{"compound": "NH3 on F/H-terminated AlN(10-10) (one F atop every surface Al, one H atop every surface N)", "system": "coverage 1.08 per nm², intact", "method": "ωB97M-V//r2SCAN+rVV10", "remark": "not checked against measurements", "energy of adsorption, negative when adsorption is favorable [eV]": -0.65}
{"compound": "3C-silicon carbide", "space_group": "#216", "system": "point defect B_{Si}, with the pure elements as reservoirs", "method": "r2SCAN with HSE06 band edges", "remark": "not checked against measurements", "formation energy for EF in the middle of the band gap [eV]": 2.35, "favoured charge state with the Fermi energy at the middle of the band gap [e]": -1}
{"compound": "dissociative (e,2e) reaction of gas-phase SiCl2(OSiH3) leading to neutral SiCl(OSiH3) and the Cl⁺ ion", "method": "B2GP-PLYP-D3(BJ)//ωB97X-D3(BJ)", "remark": "not checked against measurements", "thermochemical onset at 0 K [eV]": 15.66}
{"compound": "gadolinium-doped tetragonal ZrO2 (space group P42/nmc) with Gd on 6.25% of its cation sites and compensating vacancies on 1.56% of its O sites", "system": "clamped to the polar phase's (111) plane at +1% biaxial strain, in its own lowest orientation, one quasi-random Zr30Gd2O63 cell", "method": "DFT-LDA", "remark": "the same calculation in r2SCAN+rVV10 missed its lab check", "mean static k value at fixed strain": 38.9, "zero-frequency out-of-plane permittivity, strain-clamped, with the fourfold axis roughly 55° from the film normal": 30.7, "minimum principal value of the static relative permittivity tensor at fixed strain": 22.2, "intermediate principal component of the static permittivity tensor (clamped)": 39.4, "highest principal static k value at fixed strain": 55.2}
{"compound": "amorphous oxide with a metal composition of In:Ga:Zn = 1:3:6", "system": "Ga atom (bonded to 4 O at 1.79 to 1.91 Å), defect-free, quenched sample 3", "method": "r2SCAN meta-GGA", "remark": "such values missed their lab check; a learned potential made the glass", "gallium-71 quadrupolar coupling C_Q [MHz]": -18.3, "asymmetry parameter η of the electric field gradient tensor": 0.72}
{"compound": "N on S's site in free-standing monolayer 1T-PtS2", "method": "HSE06 hybrid DFT", "remark": "a hybrid suits the metal reservoir poorly; a lower bound, as the guest's own compounds aren't counted; not checked against measurements", "neutral dopant formation energy in Pt-rich conditions with N2(g) as the N reference [eV]": 2.63, "neutral dopant formation energy in S-rich conditions with N2(g) as the N reference [eV]": 3.35}
{"compound": "otherwise pristine 2×1-reconstructed silicon (001) surface", "system": "band of the Ge-H stretch of GeH bonded to three Si (one mode per cell) at the reacting site before the step Cl* + H* → HCl(g) (at neighbouring atoms of two dimers in one row (Ge-Cl and Ge-H)), 2.4 nm² cell", "method": "r2SCAN+rVV10", "remark": "not checked against measurements; this method's intensities are noisy on Si and Ge, and weak ones by twofold or more", "infrared band strength per cell for out-of-plane polarisation [km/mol]": 15}
{"compound": "Zn and Hf co-doped wurtzite Al0.67Sc0.33N (8.33% and 8.33% of cation sites, respectively)", "system": "stress-free, one quasi-random Al24Sc16Hf4Zn4N48 cell", "method": "r2SCAN+rVV10", "calculated density [g/cc]": 4.364, "effective polar phonon frequency (⊥ c) [cm^-1]": 585, "effective frequency of polar phonons polarised along c [cm^-1]": 429}
{"compound": "hydroxylated monoclinic ZrO2(-111), with 4.5 bridging OH per nm²", "system": "reaction O-H* + MoO2Cl2 → O-MoO2Cl* + HCl, 1.33 nm² cell, gas at 10 Pa", "method": "transition-state theory on rev-vdW-DF2//r2SCAN+rVV10", "remark": "this method missed its lab check on sticking probabilities; a higher saddle may lie on the way; includes a rearrangement of the surface; the saddle covers only part of the step", "log₁₀ of the net reaction rate per surface site (s⁻¹) at 150 °C, side reactions ignored": 4.3, "log₁₀ of the net reaction rate per surface site (s⁻¹) at 250 °C, side reactions ignored": 4.2, "log₁₀ of the net reaction rate per surface site (s⁻¹) at 350 °C, side reactions ignored": 4.2, "log₁₀ of the net reaction rate per surface site (s⁻¹) at 450 °C, side reactions ignored": 4.1}
{"compound": "gaseous MoO2ClBr⁻", "system": "doublet, anion of: bromochlorodioxomolybdenum", "method": "ωB97X-D3(BJ)", "chlorine–molybdenum–oxygen angle [deg]": 111, "O–Mo–O angle [deg]": 117}
{"compound": "acac ligand fragmentation (acac* → CH3C(O)CHC(CH2)O* + H*) on Mo(321)", "system": "acac: acetylacetonate", "method": "r2SCAN+rVV10//rev-vdW-DF2", "remark": "not checked against measurements", "energy change of the surface reaction, each species adsorbed on its own [eV]": -0.77}
{"compound": "(0001) face of beta-Si3N4 bearing 6.0 fluorine atoms and 6.0 NH groups per square nanometer", "system": "etch step (*N)2SiF2 + HF(g) → (*N)SiF3 + *NH (HF breaking the Si-N back bond; once the site has reacted with 1 HF; the site also has a dative bond to *NH2), 1.50 nm² cell", "method": "r2SCAN+rVV10", "remark": "charges from the smooth valence density", "Bader charge on the reacting N in the TS [e]": -2.16, "Bader charge on the reacting Si in the TS [e]": 3.17, "Bader charge on the reacting F in the TS [e]": -0.78, "Bader charge on the reacting H in the TS [e]": 0.58}
{"compound": "the reaction TaCp(CO)4(g) + 3/2 [Al(N(CH3)2)3]2(g) → Al3Ta(s) + CpH(g) + 9 CH3NCH2(g) + 4 CO(g) + 4 H2(g)", "method": "ωB97M-V with measured sublimation enthalpies and rev-vdW-DF2's formation energy of the solid", "remark": "this method missed its lab check", "reaction enthalpy ΔH at T = 298 K [eV]": 16.74}
{"compound": "perovskite SrHfO3 with 1 La for Sr and 1 N for O in 8 formula units", "system": "lowest arrangement found, stress-free, space group Pm, pseudocubic axes a ≤ b ≤ c, single domain at 0 K and fixed strain", "method": "DFT-LDA", "remark": "the same calculation in r2SCAN+rVV10 missed its lab check", "lowest principal static dielectric constant": 28.2, "intermediate principal static relative permittivity": 30.3, "maximum principal static relative permittivity": 31.5}
{"compound": "bare (110)-oriented tungsten surface", "system": "C atom (in C3H7Si; bonded to 2 H, C and Si) of reacted Si(nPr)Cl3 (split into C3H7Si (on W) and 3 × Cl (on W)), coverage 0.88 per nm²", "method": "r2SCAN ΔSCF on r2SCAN+rVV10 geometries", "remark": "its lab check passed, but had no case like this; other products may be lower", "carbon 1s electron binding energy below the Fermi level after calibration against a single experimental peak [eV]": 283.98}
{"compound": "amorphous HfO2 with 6.7 OH per nm²", "system": "reaction O-H* + HfCl4 → O-HfCl3* + HCl at a full inhibitor layer of butanethiol (bound by BuSH + OH* → C4H9S* + H2O; 3.3 per nm²), less one molecule per cell,, 1.19 nm² cell", "method": "rev-vdW-DF2//r2SCAN+rVV10", "remark": "not checked against measurements; one patch of a glass that a learned potential made", "adsorbed-product state energy with respect to the isolated reactants [eV]": -0.96}
{"compound": "reaction 2 Mo(s) + NH3(g) → Mo2N(s) + 3/2 H2(g)", "method": "r2SCAN+rVV10//rev-vdW-DF2", "remark": "not checked against measurements", "ΔE_elec of reaction [eV]": -0.12, "Gibbs free energy change at 200 °C for gaseous reactants and products each at 1 bar [eV]": -0.61, "Gibbs free energy change at 300 °C for gaseous reactants and products each at 1 bar [eV]": -0.64, "Gibbs free energy change at 400 °C for gaseous reactants and products each at 1 bar [eV]": -0.69}
{"compound": "reaction Mo((CH3)3CN)2(N(CH3)2)2(g) + 2 SiH4(g) → MoSi2(s) + 2 CH3C(CH2)CH3(g) + 2 CH3NCH2(g) + 6 H2(g) + N2(g)", "method": "r2SCAN+rVV10//rev-vdW-DF2", "remark": "this method missed its lab check, putting depositions too far uphill", "ΔE_elec of reaction [eV]": 2.53, "Gibbs free energy change at 200 °C for gaseous reactants and products each at 1 bar [eV]": -3.46, "Gibbs free energy change at 300 °C for gaseous reactants and products each at 1 bar [eV]": -4.52, "Gibbs free energy change at 400 °C for gaseous reactants and products each at 1 bar [eV]": -5.60}
{"compound": "(Mg, Nb)-codoped t-ZrO2 (P42/nmc) with dopants on 3.12% and 6.25% of cation sites, respectively", "system": "stress-free, one quasi-random Zr29Nb2MgO64 cell", "method": "HSE06 hybrid DFT", "remark": "the same calculation in r2SCAN+rVV10 missed its lab check", "mean static k value at fixed strain": 56.8, "minimum principal value of the static relative permittivity tensor at fixed strain": 18.8, "intermediate principal component of the static permittivity tensor (clamped)": 73.0, "highest principal static k value at fixed strain": 78.7}
{"compound": "amorphous indium-zinc oxide (1:5 In:Zn)", "system": "O atom (of a hydroxyl; neighbours Zn at 2.01 Å (which has 4 O), Zn at 2.08 Å (5 O), In at 2.25 Å (5 O); H at 0.991 Å; 0.99 Å from the defect) at interstitial H (charge +1; as a hydroxyl; nearest metals Zn at 2.4 Å, In at 2.8 Å, Zn at 2.8 Å, Zn at 2.8 Å and In at 2.9 Å)", "method": "HSE06 on r2SCAN geometries", "remark": "such values missed their lab check; a learned potential made the glass; includes a lasting rearrangement of the glass", "¹⁷O quadrupolar coupling constant C_Q [MHz]": -4.73, "asymmetry parameter η of the electric field gradient tensor": 0.23}
{"compound": "gaseous FeH(CO)", "system": "name: carbonylhydridoiron", "method": "r2SCAN-D4//ωB97X-D3(BJ)", "remark": "not checked against measurements", "vertical ionization energy [eV]": 8.85, "first adiabatic ionization energy [eV]": 8.33, "electron affinity (vertical) [eV]": 0.74, "adiabatic electron affinity [eV]": 0.89, "vertical photodetachment energy of the anion [eV]": 0.98}
{"compound": "rhombohedral ZnInGaO4 (indium gallium zinc oxide)", "space_group": "#160", "system": "point defect Li_{i}, ordered model, charge +1, no free-carrier scattering, 1e20 defects/cm³, averaged over directions", "method": "PBEsol (partly with r2SCAN force constants) + T-matrix and Boltzmann transport", "remark": "the same calculation in r2SCAN missed its lab check on dopants that give free carriers; the defect's scattering is probably a little low; the real, disordered material conducts heat much less well", "lattice thermal conductivity at 300 K with defect scattering from force-constant changes only (defect mass neglected) [W/mK]": 20.6}
{"compound": "methylated a-SiO2 (SiOCH model) with 2.8 Si-CH3 and 1.4 OH per nm²", "system": "reaction O-H* + SiH2I2 → O-SiH2I* + HI, 1.45 nm² cell", "method": "r2SCAN+rVV10", "remark": "one patch of a glass that a learned potential made; the slab may have a lower form", "H–I separation at the saddle point for the bond that forms [Å]": 2.36, "Si–O separation at the saddle point for the bond that forms [Å]": 1.87, "dTS(O–H) of the bond cleaved in the reaction [Å]": 0.99, "dTS(Si–I) of the bond cleaved in the reaction [Å]": 2.75, "lower limit of the transition-state imaginary frequency [cm^-1]": 22, "ZPE correction to the transition-state energy, relative to the separated reactants [eV]": 0.04}
{"compound": "AlMe2Cl adsorbed on bare tetragonal SrTiO3(001), SrO-ended", "system": "coverage 0.83 per nm², intact", "method": "HSE06-D3//r2SCAN+rVV10", "remark": "not checked against measurements; the real surface's reconstruction is left out; counts from the monomer, though the vapour can be largely dimers", "energy of adsorption, negative when adsorption is favorable [eV]": -3.92}
{"compound": "reaction NiCp(NO)* → Ni(Cp)* + NO* on Ni/Si-terminated NiSi(111)", "method": "rev-vdW-DF2", "remark": "this method missed its lab check", "intrinsic activation energy of the surface step, from the adsorbed reactant [eV]": 0.27, "ETS relative to the gas-phase reactant [eV]": -2.50}
{"compound": "hcp Ru(10-10)/6.9 Cl atoms per nm²/hcp Ru(10-10) junction", "system": "listed from the bottom up, close-packed rows parallel", "method": "PBEsol + Landauer transport", "remark": "the same calculation in r2SCAN missed its lab check on sharp joins of pure metals; an idealized interface", "specific resistance [fΩ m²]": 1.08, "mean reflection coefficient for electrons [%]": 60.4, "Landauer conductance per unit cross-sectional area [×10¹⁵ S/m²]": 0.5580}
{"compound": "NH3* decomposition to NH2* + H* over Mo/N-terminated β-Mo2N(001)", "method": "r2SCAN+rVV10//rev-vdW-DF2", "remark": "the same calculation in rev-vdW-DF2 missed its lab check; the program warned about an electronic state", "intrinsic activation energy of the surface step, from the adsorbed reactant [eV]": 1.17}
{"compound": "Co lattice-matched in-plane to an Fe(110) substrate", "system": "3 monolayers", "method": "r2SCAN+rVV10", "work function (WF) [eV]": 4.70, "closest film–substrate contact to Fe, first film layer [Å]": 2.43, "Bader charge q per atom, first atomic layer [e]": -0.07, "abs(ms) per atom in the topmost layer, Hirshfeld partitioning [μB]": 1.91, "first moment of the top layer's d-projected DOS relative to EF [eV]": -1.84}
{"compound": "elementary step Al(CH3)3* → Al(CH3)2* + CH3* on CoAl(110) with mixed Al/Co termination", "method": "optB88-vdW//rev-vdW-DF2", "remark": "the same calculation in rev-vdW-DF2 missed its lab check; it probably has a faster way to split; DFT didn't follow the whole path", "intrinsic activation energy of the surface step, from the adsorbed reactant [eV]": 0.08, "ETS relative to the gas-phase reactant [eV]": -1.12}
{"compound": "[B(C2H3O2)(OH)2] dissolved in water", "system": "trigonal planar, singlet, ligand bound by 1 carboxyl O; ligand, in any protonation state: acetate", "method": "ωB97M-V/SMD//B3LYP-D4 with 12 explicit outer waters", "net IAO charge on the outer-sphere waters [e]": 0.00}
{"compound": "Cu", "space_group": "Fm-3m", "system": "H trapped at a vacancy, vacancies in equilibrium, under 1 bar of H2, if no compound forms", "method": "RPBE on rescaled r2SCAN geometries", "remark": "not checked against measurements", "base-10 logarithm of the solid solubility of hydrogen at 100 °C in atoms per matrix atom": -19.8, "base-10 logarithm of the solid solubility of hydrogen at 400 °C in atoms per matrix atom": -12.1, "base-10 logarithm of the solid solubility of hydrogen at 800 °C in atoms per matrix atom": -8.5}
{"compound": "gaseous WOBr3", "system": "name: tribromooxotungsten", "method": "ωB97M-V//ωB97X-D3(BJ)", "W 5d component of the MO hosting the attached electron after geometry relaxation of the anion [%]": 67, "Br 4p component of the MO hosting the attached electron after geometry relaxation of the anion [%]": 25, "r_rms (added-electron orbital, anion at its optimized geometry) [Å]": 1.8}